r2SCAN ΔSCF on r2SCAN+rVV10 geometries run on Ru(0001), with a quarter layer of O in hcp hollows (2×2), surface Ru atom (bonded to 9 Ru, and to O of the adsorbate; 1.2 Å below the adsorbate-free surface's top heavy atom; one of 2 alike) beside reacted O3 (split into O (on Ru) and O2 (on Ru)), coverage 0.99 per nm² (remark: other products may be lower) finished: Ru 3d5/2 core-electron binding energy (CEBE) from EF on a scale anchored to one measured line = 279.85 eV, ruthenium 3d5/2 core-electron binding energy shift (ΔCEBE) from the same level in the substrate = -0.14 eV, initial-state contribution to the Ru 3d5/2 core-level shift relative to the substrate peak = -0.10 eV, final-state (screening) contribution to the Ru 3d5/2 binding energy shift from the substrate line = -0.04 eV